{"formula": "GaSb", "sg": "F-43m", "case": "90° Shockley partial, Burgers vector 1/6⟨112⟩, line along ⟨110⟩, glide plane (111), core structure: glide set, with the single-period reconstruction, dipole array with cores 21 Å apart", "xc": "r²SCAN", "remark": "not checked against measurements; the cell has little or no gap, so it may not be converged", "shortest Ga-Sb bond length at the Ga core [angstrom]": 2.60, "largest Ga–Sb bond distance at the Ga core [angstrom]": 2.75, "length of the Ga-Ga bond at the Ga dislocation core [angstrom]": 2.53}